DFT results

Compound & System & Functional & Remark & Transition level above valence band of 4H-SiC (0/-1) [eV] \\
\hline
C vacancy near the interface of SiO2 on 4H-SiC(11-20) & in 4H-SiC, d = 3.8 Å from interface 2, site CN = 4 (Si) & r²SCAN & one site in one model; a metastable level in HSE06; includes a wider rearrangement of the stack; the same calculation in HSE06 missed its lab check & 2.41 \\